First-principles data

[r²SCAN molecular dynamics] reconstructed bare monoclinic HfO2(001), recoil ejection of O from the surface, PKA: O with 3 O–Hf bonds to the surface, depth from topmost atom: 1.59 Å, E_PKA = 12.32 eV, direction: outward normal, cell: 1.06 nm², temperature: 0 K, one trajectory: restoring force on O at 4.47 fs = 2.48 eV/Å, restoring force on O at 9.2 fs = 3.67 eV/Å, restoring force on O at 13.49 fs = 4.95 eV/Å, restoring force on O at 19.48 fs = 2.68 eV/Å, restoring force on O at 26.45 fs = 2.67 eV/Å, restoring force on O at 33.08 fs = 2.36 eV/Å
[r²SCAN molecular dynamics] rearranged form of fluorinated β-Ga2O3(010), with terminal F and bridging F, recoil ejection of O from the surface, 10.05 eV recoil of an O lying 1.75 Å below the topmost atom (3 O-Ga bonds to the surface) at 25° to the outward normal, random open azimuth, 1.37 nm² supercell, 0 K, one trajectory: restoring force on O at 5.84 fs = 3.75 eV/Å, restoring force on O at 11.61 fs = 5.48 eV/Å, restoring force on O at 19.47 fs = 3.66 eV/Å, restoring force on O at 30.79 fs = 1.10 eV/Å, restoring force on O at 42.23 fs = 0.78 eV/Å, restoring force on O at 58.51 fs = 0.29 eV/Å
[r²SCAN molecular dynamics] bare hexagonal La2O3(0001), recoil ejection of O from the surface, outermost O atom with 3 O-La bonds to the surface, 10.56 eV recoil along the outward surface normal, 1.20 nm² cell, 0 K, single trajectory: restoring force on O at 48.08 fs = 0.67 eV/Å, restoring force on O at 57.44 fs = 0.46 eV/Å